| compound | case | functional | remark | result |
|---|---|---|---|---|
| gaseous MoF5 | name: molybdenum pentafluoride | ωB97M-V//ωB97X-D3(BJ) | - | E(cation//cation) − E(cation//neutral) -0.44 eV; energy change on structural relaxation of the anion after vertical electron attachment -0.65 eV |
| gaseous GaMe2(vinyl) | name: dimethyl(vinyl)gallium | ωB97M-V//ωB97X-D3(BJ) | - | E(cation//cation) − E(cation//neutral) -0.93 eV |
| gaseous NClBr2 | name: dibromochloroamine | ωB97M-V//ωB97X-D3(BJ) | - | E(cation//cation) − E(cation//neutral) -0.75 eV; energy change on structural relaxation of the anion after vertical electron attachment -1.03 eV |
| gaseous CoO2 | name: cobalt dioxide | ωB97M-V//ωB97X-D3(BJ) | a ground state's spin is unsure; spin-contaminated; lacks the spin-orbit correction | cation relaxation energy (E<sub>rearranged</sub> − E<sub>neutral</sub> geometry) -1.86 eV |